| formula | symmetry | theory | result |
|---|---|---|---|
| α-alane (aluminum hydride) | - | DFT (r2SCAN) | one-dimensional r.m.s. amplitude of vibration of aluminum atoms at 298 K 0.081 Å; one-dimensional r.m.s. amplitude of vibration of hydrogen atoms at 298 K 0.148 Å |
| LaNi2As2 | P4/nmm | DFT (r2SCAN) | one-dimensional r.m.s. amplitude of vibration of lanthanum atoms at 298 K 0.075 Å; one-dimensional r.m.s. amplitude of vibration of nickel atoms at 298 K 0.105 Å; one-dimensional r.m.s. amplitude of vibration of arsenic atoms at 298 K 0.079 Å |
| orthorhombic CsCaP3O9 | Pnma | DFT (r2SCAN) | one-dimensional r.m.s. amplitude of vibration of cesium atoms at 298 K 0.145 Å; one-dimensional r.m.s. amplitude of vibration of calcium atoms at 298 K 0.093 Å; one-dimensional r.m.s. amplitude of vibration of phosphorus atoms at 298 K 0.101 Å; one-dimensional r.m.s. amplitude of vibration of oxygen atoms at 298 K 0.136 Å |
| cubic MgIn2VF6 | Fm-3m | r2SCAN+U | one-dimensional r.m.s. amplitude of vibration of magnesium atoms at 298 K 0.086 Å; one-dimensional r.m.s. amplitude of vibration of indium atoms at 298 K 0.165 Å; one-dimensional r.m.s. amplitude of vibration of vanadium atoms at 298 K 0.080 Å; one-dimensional r.m.s. amplitude of vibration of fluorine atoms at 298 K 0.133 Å |
| Sc2Ti2O7 | C2/m | DFT (r2SCAN) | one-dimensional r.m.s. amplitude of vibration of scandium atoms at 298 K 0.071 Å; one-dimensional r.m.s. amplitude of vibration of titanium atoms at 298 K 0.067 Å; one-dimensional r.m.s. amplitude of vibration of oxygen atoms at 298 K 0.096 Å |
| trigonal terbium oxysulfide (Tb2O2S) | P-3m1 | DFT (r2SCAN) | one-dimensional r.m.s. amplitude of vibration of terbium atoms at 298 K 0.062 Å; one-dimensional r.m.s. amplitude of vibration of oxygen atoms at 298 K 0.073 Å; one-dimensional r.m.s. amplitude of vibration of sulfur atoms at 298 K 0.073 Å |
| orthorhombic TiCoP | Pnma | DFT (r2SCAN) | one-dimensional r.m.s. amplitude of vibration of titanium atoms at 298 K 0.057 Å; one-dimensional r.m.s. amplitude of vibration of cobalt atoms at 298 K 0.057 Å; one-dimensional r.m.s. amplitude of vibration of phosphorus atoms at 298 K 0.056 Å |
| tetragonal CuGa5Te8 | P-42m | r2SCAN+rVV10 | one-dimensional r.m.s. amplitude of vibration of copper atoms at 298 K 0.134 Å; one-dimensional r.m.s. amplitude of vibration of gallium atoms at 298 K 0.113 Å; one-dimensional r.m.s. amplitude of vibration of tellurium atoms at 298 K 0.109 Å |
| tetragonal LaCoSi3 | I4mm | DFT (r2SCAN) | one-dimensional r.m.s. amplitude of vibration of lanthanum atoms at 298 K 0.069 Å; one-dimensional r.m.s. amplitude of vibration of cobalt atoms at 298 K 0.064 Å; one-dimensional r.m.s. amplitude of vibration of silicon atoms at 298 K 0.080 Å |
| rhombohedral FrK2Au3Bi2 | R-3m | r2SCAN+rVV10 | one-dimensional r.m.s. amplitude of vibration of francium atoms at 298 K 0.164 Å; one-dimensional r.m.s. amplitude of vibration of potassium atoms at 298 K 0.167 Å; one-dimensional r.m.s. amplitude of vibration of gold atoms at 298 K 0.192 Å; one-dimensional r.m.s. amplitude of vibration of bismuth atoms at 298 K 0.147 Å |
| monoclinic Pb2CdTeO6 | C2/c | DFT (r2SCAN) | one-dimensional r.m.s. amplitude of vibration of lead atoms at 298 K 0.101 Å; one-dimensional r.m.s. amplitude of vibration of cadmium atoms at 298 K 0.088 Å; one-dimensional r.m.s. amplitude of vibration of tellurium atoms at 298 K 0.067 Å; one-dimensional r.m.s. amplitude of vibration of oxygen atoms at 298 K 0.105 Å |
| Zr9Co7In14 | Fm-3m | DFT (r2SCAN) | one-dimensional r.m.s. amplitude of vibration of zirconium atoms at 298 K 0.077 Å; one-dimensional r.m.s. amplitude of vibration of cobalt atoms at 298 K 0.077 Å; one-dimensional r.m.s. amplitude of vibration of indium atoms at 298 K 0.092 Å |
| monoclinic sodium aluminum molybdate (NaAlMo2O8) | C2/c | DFT (r2SCAN) | one-dimensional r.m.s. amplitude of vibration of sodium atoms at 298 K 0.147 Å; one-dimensional r.m.s. amplitude of vibration of aluminum atoms at 298 K 0.086 Å; one-dimensional r.m.s. amplitude of vibration of molybdenum atoms at 298 K 0.086 Å; one-dimensional r.m.s. amplitude of vibration of oxygen atoms at 298 K 0.120 Å |
| Zn3CoAl8O16 | P-4m2 | r2SCAN+U | one-dimensional r.m.s. amplitude of vibration of zinc atoms at 298 K 0.064 Å; one-dimensional r.m.s. amplitude of vibration of cobalt atoms at 298 K 0.062 Å; one-dimensional r.m.s. amplitude of vibration of aluminum atoms at 298 K 0.057 Å; one-dimensional r.m.s. amplitude of vibration of oxygen atoms at 298 K 0.062 Å |
| orthorhombic NbNiGe | Pnma | DFT (r2SCAN) | one-dimensional r.m.s. amplitude of vibration of niobium atoms at 298 K 0.065 Å; one-dimensional r.m.s. amplitude of vibration of nickel atoms at 298 K 0.077 Å; one-dimensional r.m.s. amplitude of vibration of germanium atoms at 298 K 0.069 Å |
| orthorhombic Sr2AgF8 | Immm | DFT (r2SCAN) | one-dimensional r.m.s. amplitude of vibration of silver atoms at 298 K 0.088 Å; one-dimensional r.m.s. amplitude of vibration of strontium atoms at 298 K 0.095 Å; one-dimensional r.m.s. amplitude of vibration of fluorine atoms at 298 K 0.122 Å |